DFT results

r²SCAN+rVV10 run on polar orthorhombic Hf0.5Zr0.5O2 (space group Pca2_1) with 6.25% of the cations replaced by Al and 6.25% by Ta, (001) growth plane, 0% biaxial strain, disorder represented by a single quasi-random Hf14Zr14Al2Ta2O64 supercell finished: mean Born charge of aluminum = 3.43 e, mean Born charge of hafnium = 5.24 e, mean Born charge of zirconium = 5.31 e, mean Born charge of tantalum = 6.18 e, mean Born charge of oxygen = -2.61 e